Computed values

PBEsol ΔSCF on r²SCAN+rVV10 geometries predicts that a surface Ni atom (bonded to 5 Si, and to Cr of the adsorbate; 0.1 Å above the adsorbate-free surface's top heavy atom) beside reacted Cr(CO)6 (split into C5CrO5 (on Ni and Si) and CO (on Ni)) on bare (010) surface of NiSi (space group Pnma, b < a and b < c) (adsorbate coverage of 0.89 per nm²) (remark: its lab check passed, but had no case like this; the thin slab distorts; the surface is metastable, as it has a lower form; other products may be lower) has a XPS chemical shift of Ni 2p3/2 from the substrate component of -0.71 eV.